YHf2P3 (space group P-3m1) | r2SCAN | rigidity modulus 80.2 GPa | modulus of elasticity in tension 199 GPa | lateral contraction ratio ν 0.24 | mass density 7.74 g cm⁻³ | bulk modulus 129 GPa | AU 1.0